r2SCAN meta-GGA gives tetragonal CrRu₄Ga₂Al (I4mm) a largest atomic magnetic moment of 2.41 μB, a saturation magnetization of 0.13 T, a magnitude of the spin polarization at the Fermi level of 55 % and a magnetic energy difference ΔE = E_other − EFM (lowest-energy other order) of 7 meV per magnetic atom.
r2SCAN meta-GGA predicts that Sr7Sc6TiO18 (R-3) has a mass per unit volume of 4.46 g/cm^3, an E_hull (compound itself excluded from the hull) of 62 meV/atom and a cohesion energy of 6.33 eV/atom.
r2SCAN meta-GGA gives Mg9CoPd2Au6 (P-31m) a compression modulus of 92 GPa.
r²SCAN+rVV10 predicts that Bi2SbTe5 (P-3m1) has a magnetization M of 0.00 μ_B/atom.
r2SCAN meta-GGA gives rhombohedral Fe₇CoAlSn (R3m) a computed E_gap of 0.00 eV.
an optimally tuned hybrid with spin-orbit coupling predicts that monoclinic Y₂MgSnO₆ (P2₁/c) has a computed E_gap of 6.81 eV.
r²SCAN+rVV10 gives cubic NbMn₂ (Fd3̄m) a mass per unit volume of 8.01 g/cm^3, an E_hull (compound itself excluded from the hull) of 55 meV/atom, a cohesion energy of 4.58 eV/atom and an electronic density of states at the Fermi level N(EF) of 0.91 per eV per atom.
r2SCAN meta-GGA gives trigonal SrSi₈ (P3̄m1) a magnetization M of 0.00 μ_B/atom.